We ran scalar-relativistic r2SCAN on an isolated pair of neutral Be and Se atoms (lowest electronic state found) and found that its highest occupied orbital energy (1.4 Å apart) is -6.84 eV, its highest occupied orbital energy (1.5 Å apart) is -6.53 eV and its highest occupied orbital energy (1.6 Å apart) is -6.29 eV.
We ran PBE0-D3(BJ) on the gas-phase reaction SiH2(NEt2)2 → SiH(NEt2) + HNEt2 (remark: not checked against measurements) and found that its reaction enthalpy at 298 K is 208.2 kJ/mol and its reaction entropy at 298 K and 1 bar is 181 J/(mol K).
When the Al interstitial (Al<sub>i</sub>) in anatase TiO<sub>2</sub> [I4<sub>1</sub>/amd] is calculated with HSE06 hybrid DFT (remark: a lower state may be missing; a further charge may be stable; this method missed its lab check), the highest stable charge is 3 e and the lowest stable charge is 0.00 e.
We ran r2SCAN+rVV10//rev-vdW-DF2 on the reaction TiCpCl3* → TiCpCl2* + Cl* on Al-terminated Al3Ti(110) (remark: the same calculation in rev-vdW-DF2 missed its lab check; may include the slab's own magnetism) and found that its activation barrier from the adsorbed reactant is 0.40 eV and its energy of the transition state relative to the gas-phase reactant is -0.72 eV.
When the aqueous oxidation of the Si-Si bond of Si(BH3⁻)(SiH3)(OH)-SiH3 (a cluster model of silicon with boron) by H2O2 (extra explicit H2O: 3, etchant: 1 mol/L, mechanism: one-step oxidation) is calculated with r2SCAN-D4/SMD//B3LYP-D4 (remark: this method missed its lab check), the Gibbs energy of the reactant complex relative to the separated reactants (25 °C) is 10.6 kJ/mol, the Gibbs energy of the transition state relative to the separated reactants (2 Si-O bonds form, Si-Si breaks, O-O breaks and 5 H transfers, 25 °C) is 70.8 kJ/mol and the Gibbs energy of the product complex relative to the separated reactants (25 °C) is -498.6 kJ/mol.
We ran RPBE//rev-vdW-DF2 on the loss of one H atom from adsorbed CH<sub>3</sub>CH(CH<sub>3</sub>)NCHCHNC(CH<sub>3</sub>)CH<sub>3</sub> to the Al/Ni-terminated NiAl(110) surface, leaving CH<sub>3</sub>CH(CH<sub>3</sub>)NCHCHNC(CH<sub>2</sub>)CH<sub>3</sub>* and H* (remark: not checked against measurements) and found that its reaction energy (each species adsorbed separately) is 0.61 eV.
When the N interstitial (N<sub>i</sub>) in ZrO<sub>2</sub> [Pca2<sub>1</sub>] is calculated with r2SCAN with HSE06 band edges (remark: a lower state may be missing), the zero phonon line (electron capture at charge 0) is 2.77 eV, the relaxation energy (electron capture at charge 0) is 1.07 eV, the mean phonon energy (electron capture at charge 0) is 86 meV, the lower bound on the Huang Rhys factor (electron capture at charge 0) is 12.5, the classical barrier to nonradiative capture (electron capture at charge 0) is 0.67 eV and the emission width at 300 K (electron capture at charge 0) is 0.74 eV.
When the B–P complex (B<sub>Si</sub>–P<sub>Si</sub>) in quartz (SiO<sub>2</sub>) [P3<sub>2</sub>21] (charge -1, spin 1/2, about C1 symmetry, nucleus: O with 1 Si at 1.60 Å and 1 P at 1.75 Å, 1.75 Å from the atom with the most spin) is calculated with HSE06 hybrid DFT (remark: this charge is never the stable one), the net p spin on the atom (in its PAW sphere) is 0.130 electrons.